Simulation summary

Q: What does r2SCAN give for InGaAl₂N₄ in R3m, no. 160?
A: The computed band gap is 1.44 eV.

Q: What does HSEsol+SOC give for PtNi2Si2 in P4/mbm?
A: The computed band gap is 0.00 eV.

Q: What does r2SCAN give for ZrTi₃N₄ in I4/mmm, no. 139?
A: The computed band gap is 0.00 eV.

Q: What does LDA give for Al₂NP in R3m, no. 160 ((0001) plane strained biaxially by -4.5%, remaining dimensions unchanged)?
A: The computed band gap is 0.00 eV.

Q: What does LDA give for ZrHfS₃Te in P3m1, no. 156 ((0001) plane strained biaxially by +1%, remaining dimensions unchanged)?
A: The computed band gap is 0.00 eV.

Q: What does HSE06 give for WMoRhRu in Pmmm, no. 47?
A: The computed band gap is 0.00 eV.

Q: What does HSE06 give for In₂Al₅P₇ in I-4m2, no. 119?
A: The computed band gap is 2.13 eV.

Task: estimate the HSE06+D3 result for α-KrF₂ (under 6 GPa).
Answer: computed band gap 5.00 eV